## (101) face of alpha-cristobalite SiO2 carrying 4.9 hydroxyls per square nanometre as single silanols, C atom (in C12H34HfN4; bonded to 2 H, N and C; one of 4 alike) of reacted Hf(NEtMe)4 (turned into C12H34HfN4 (with H2 from the slab, on O)), 0.61 nm⁻² coverage
PBEsol ΔSCF on r2SCAN+rVV10 geometries results
remark: its lab check passed, but had no case like this; other products may be lower
C 1s core-electron binding energy (CEBE) from the adsorbate-free substrate's vacuum level on a scale anchored to one measured line: 291.81 eV